[optB88-vdW//rev-vdW-DF2] Si2H6* dissociation to SiH3SiH2* + H* on O/Mo(110) with 8.0 O atoms/nm², surface cell area 1.12 nm² (remark: the same calculation in rev-vdW-DF2 missed its lab check on clean surfaces' barriers; the layer rearranges into a higher form than its reference, and a lower one may exist; an adsorbate has partly split): transition-state energy relative to the separately adsorbed products = 0.34 eV
[r2SCAN+rVV10//rev-vdW-DF2] conversion of surface-bound Si2H6 to surface-bound SiH3SiH2 and one H adatom on Rh(111) with acac preadsorbed at an areal density of 1.9 nm⁻², 1.57 nm² cell, acac: acetylacetonate (remark: the same calculation in rev-vdW-DF2 missed its lab check on clean surfaces' barriers; a bond is so stretched that an adsorbate may be little more than its pieces; an adsorbed state may be short-lived; the saddle is mainly another motion than the bond's breaking; the slab's lower magnetic state isn't used): transition-state energy relative to the separately adsorbed products = 5.17 eV
[RPBE//rev-vdW-DF2] conversion of surface-bound SiH4 to surface-bound SiH3 and one H adatom on Ru(0001) with acac preadsorbed at an areal density of 2.5 nm⁻², 1.59 nm² cell, acac: acetylacetonate: transition-state energy relative to the separately adsorbed products = 0.35 eV, transition-state energy referenced to the vapour-phase reactant = -1.54 eV
[optB88-vdW//rev-vdW-DF2] reaction MoBr* → Mo* + Br* on Si-terminated tetragonal MoSi2(112) precovered with 7.3 Si per nm², surface cell area 1.24 nm² (remark: the same calculation in rev-vdW-DF2 missed its lab check on clean surfaces' barriers; the surface itself rearranges; the layer rearranges into a lower form than its reference; the search may have missed a lower arrangement of the layer; only an estimate, as no saddle converged): transition-state energy relative to the separately adsorbed products = 0.19 eV
[RPBE//rev-vdW-DF2] SiH2Cl2* → SiH2Cl* + Cl* on Si-terminated C54-TiSi2(111) with preadsorbed N(CH3)2 at 3.7 nm⁻², surface cell area 1.36 nm² (remark: the layer rearranges into a higher form than its reference, and a lower one may exist): transition-state energy relative to the separately adsorbed products = 1.33 eV, transition-state energy referenced to the vapour-phase reactant = 1.98 eV
[rev-vdW-DF2] the reaction Si2H6* → SiH3SiH2* + H* on Si-terminated CoSi2(111) precovered with 6.3 CH2CHCH2 per nm², 1.12 nm² cell (remark: this method missed its lab check on clean surfaces' barriers; the surface itself rearranges; the layer rearranges into a higher form than its reference, and a lower one may exist; the search may have missed a lower arrangement of the layer; the barrier may be too low, as DFT didn't follow the whole path; a lower path may have been missed): transition-state energy relative to the separately adsorbed products = 1.25 eV
[optB88-vdW//rev-vdW-DF2] the reaction CH3* → CH2* + H* on Ir(111) precovered with 7.8 CH3 per nm², 1.03 nm² cell (remark: the same calculation in rev-vdW-DF2 missed its lab check on clean surfaces' barriers; the layer rearranges into a higher form than its reference, and a lower one may exist; an adsorbed state may be short-lived): transition-state energy relative to the separately adsorbed products = 0.28 eV